Simulation summary

ScGe2SbTe5 (P3m1), -2% biaxial strain in the (0001) plane; rev-vdW-DF2; strain along the (0001) plane normal: 1.623 %